DFT results

orthorhombic Hf2AlGa5 (Cmmm) | DFT-PBEsol | formation energy -0.42 eV/atom
Au3InAl (P21/m), (001) surface, 16.1 Å film | DFT (r2SCAN) | work function 4.09 eV
tetragonal Sr2Pd (I4/mmm), Li atom occupying a Pd lattice site, 1 out of 9 | r2SCAN+SOC | density of states within about 0.4 eV of the Fermi level 0.669 states/eV per atom
Zr2AlN (R-3m), neutral Al-on-Zr antisite, 52-atom cell | HISS | density of states within about 0.4 eV of the Fermi level 0.306 states/eV per atom